Computed values

[r²SCAN with spin–orbit coupling] Sr2CaO3 in P-3m1, n-type carriers: thermopower at 300 K for a doping level of 1e+18 cm⁻³ = -522 μV/K, thermopower at 300 K for a doping level of 1e+19 cm⁻³ = -325 μV/K, thermopower at 300 K for a doping level of 1e+20 cm⁻³ = -144 μV/K, thermopower at 300 K for a doping level of 1e+21 cm⁻³ = -37 μV/K
[HSE06 with spin–orbit coupling] Sr7Zr(BO3)6 in R-3, hole transport (remark: The holes are so heavy that they may hop rather than move in bands, which the calculation assumes): thermopower at 300 K for a doping level of 1e+18 cm⁻³ = 763 μV/K, thermopower at 300 K for a doping level of 1e+19 cm⁻³ = 564 μV/K, thermopower at 300 K for a doping level of 1e+20 cm⁻³ = 365 μV/K, thermopower at 300 K for a doping level of 1e+21 cm⁻³ = 162 μV/K